DFT-r2SCAN gives BSi3Zr5 (#193) a formation energy of -0.87 eV per atom.
In the lab, MnTiO3 (R-3) shows a formation enthalpy of -1358.5 kJ/mol, or -2.8161 eV/atom (298 K). DFT-r2SCAN predicts that manganese metatitanate-I has a formation energy of -2.83 eV per atom.
DFT-r2SCAN predicts that KPSe5Ti (#12) has a formation energy of -0.91 eV per atom.
DFT-r2SCAN gives Au2Pb2Pd (#15) a formation energy of -0.13 eV per atom.
DFT-r2SCAN gives BaS3Ta (#194) a formation energy of -1.75 eV per atom.
DFT-r2SCAN gives LaN3Re (#167) a formation energy of -0.94 eV per atom.
r²SCAN+rVV10 predicts that Bi25O39Tl (#1) has a formation energy of -1.32 eV per atom.
DFT-r2SCAN predicts that CN3Ti8 (#12) has a formation energy of -1.25 eV per atom.
DFT-r2SCAN gives Au2ZnAl2 (Pmmn) a formation energy of -0.36 eV per atom.
DFT-HSE06 gives BeGe2Sb4Zn (#121) a formation energy of -0.02 eV per atom.
r²SCAN+rVV10 gives NiSc6Te2 (#189) a formation energy of -0.76 eV per atom.
DFT-r2SCAN gives B4C3Ni4Y3 (#139) a formation energy of -0.59 eV per atom.
DFT-r2SCAN predicts that tetrasulphur dinitride (S4N2) (#102) has a formation energy of 0.45 eV per atom.
DFT-r2SCAN gives OPb3Zr5 (#193) a formation energy of -0.91 eV per atom.
DFT-HSE06 predicts that GeMg2P4Sn (#82) has a formation energy of -0.38 eV per atom.
DFT-r2SCAN gives Al3CHf5 (#193) a formation energy of -0.52 eV per atom.
Experiment gives RuTe2 (pyrite type, Pa-3) a formation enthalpy of -179 kJ/mol (298 K). DFT-r2SCAN gives ruthenium ditelluride (RuTe2) (#12) (non-spin-polarized) a formation energy of -0.29 eV per atom.
DFT-r2SCAN gives A15 Mo3Al (Pm-3n) a formation energy of -0.26 eV per atom.
r²SCAN+rVV10 gives AlLa3Si2 (#62) a formation energy of -0.69 eV per atom.
r²SCAN+rVV10 predicts that MoTi (#221) has a formation energy of 0.00 eV per atom.
r²SCAN+U gives dimolybdenum trioxide (Mo2O3) (#167) a formation energy of -1.93 eV per atom.
DFT-r2SCAN gives SrGa2O(BO3)2 (R-3c) a formation energy of -2.53 eV per atom.
DFT-r2SCAN gives CaIn6Pt4 (#121) a formation energy of -0.68 eV per atom.
DFT-r2SCAN gives CuSbTe (#31) a formation energy of 0.01 eV per atom.